{"formula": "(001)-oriented SrTeO4 surface", "sg": "C2/c, no. 15", "case": "4.1 Å thin film", "xc": "DFT (LDA)", "electron affinity (EA) [eV]": 4.48}
{"formula": "TiSn4Se10", "sg": "C2/m, no. 12", "case": "2D slab, 1 monolayer", "xc": "DFT (r2SCAN)", "electron affinity (EA) [eV]": 5.69}
{"formula": "(010)-oriented Cd6SSe5 surface", "sg": "Cmmm, no. 65", "case": "16.8 Å thin film", "xc": "DFT (r2SCAN)", "electron affinity (EA) [eV]": 5.11}
{"formula": "(110)-oriented zircon-type ScAsO4 surface", "case": "7.1 Å thin film", "xc": "DFT (r2SCAN)", "electron affinity (EA) [eV]": 4.21}
{"formula": "FrK2As", "sg": "Fm-3m", "case": "(110) surface, 11.7 Å film", "xc": "HISS", "electron affinity (EA) [eV]": 1.87}
{"formula": "(110)-oriented Ga2GeTe surface", "sg": "I-42d, no. 122", "case": "8.4 Å thin film", "xc": "DFT (r2SCAN)", "electron affinity (EA) [eV]": 3.98}
{"formula": "(11-20)-oriented ordered KPbAs0.5Sb0.5 surface", "sg": "P3m1, no. 156", "case": "4.4 Å thin film", "xc": "DFT (LDA)", "electron affinity (EA) [eV]": 2.12}
{"formula": "Pt3NiO8", "sg": "R-3m, no. 166", "case": "2D slab, thickness of 2 layers", "xc": "DFT (LDA)", "electron affinity (EA) [eV]": 6.80}